Simulation summary

- clean W(100), one impact of a neutral 15 eV He atom, incident along the normal, on a line that passes 0.53 Å from W at the top and 1.73 Å from W 1.5 Å below the top, slab at 0 K, depths below the host's highest atom, negative above it: r2SCAN molecular dynamics (remark: one trajectory, not a mean) depth of the projectile (at 0.5 fs) -3.47 Å, depth of the projectile (at 2.9 fs) -2.82 Å, depth of the projectile (at 5.3 fs) -2.17 Å, depth of the projectile (at 7.8 fs) -1.52 Å, depth of the projectile (at 10.5 fs) -0.97 Å, depth of the projectile (at 11.5 fs) -0.94 Å